Calculated properties

Compound & Symmetry & System & Functional & Remark & Result \\
\hline
scandium trialuminide (Al$_{3}$Sc) & Pm-3m, cubic & N bound to the Sc vacancy, N with 4 Al and 1 Sc neighbors, including Sc vacancy formation, chemical potentials from gaseous N$_{2}$ for N and the pure element for Sc & PBEsol on rescaled r²SCAN geometries & not checked against measurements & E$_{sol}$ (no ZPE) 1.57 eV; zero-point-corrected dissolution energy (zero-point term from r²SCAN) 1.58 eV \\
beta-Si3N4 & P63/m & Se on N's site, in its lowest form at each charge & HSE06 & a doubtful state; not checked against measurements & variation in defect formation energy with Fermi level at the top of the valence band, charge state -1, isotropic volume change of -1.5% 305 meV; variation in defect formation energy with Fermi level at the top of the valence band, charge state -1, isotropic volume change of +1.5% -310 meV; ΔE$_{form}$ (+2% biaxial strain, (001) plane, q = -1, E$_{F}$ at VBM) -965 meV; strain-induced shift in formation energy for the lowest-energy defect orientation, uniaxial stress along [100], -1% strain, q = -1, E$_{F}$ = E$_{VBM}$ 74 meV; strain-induced shift in formation energy for the lowest-energy defect orientation, uniaxial stress along [100], +1% strain, q = -1, E$_{F}$ = E$_{VBM}$ -198 meV \\